Compound	Space group	Functional	V/N [Å³/atom]
TiPtO4	I41md	SevenNet-0 (machine-learned potential)	11.2
Ce₂F₄Se	R3̄m, #166	SevenNet-l3i5+D3(BJ) (machine-learned potential)	16.0
Co4ZrNbGe4	Cmmm	PET-OMat-S (machine-learned potential)	14.4
IrRu₃	Pmmn, #59	DFT (PBEsol)	13.5
Al₇Ga₂W₂	C2/m, #12	r²SCAN+SOC	16.0
copper germanium sulphide	Cmc2₁, #36	r²SCAN+rVV10	18.1
Ga₃HfTl₆Zr₂	Fmmm, #69	DFT (r2SCAN)	21.8
Mn3Co	P63/mmc	DFT (r2SCAN)	10.2
Ni6SbTe2	I4mm	PET-OMat-S (machine-learned potential)	15.4
Ni₆TaV₂Zn₃	Cmmm, #65	DFT (PBEsol)	11.9
Mg₃Se₃TeZn	Pmm2, #25	hybrid DFT (HSE06)	27.0
Al3B2As5	Imm2	hybrid DFT (HSE06)	18.9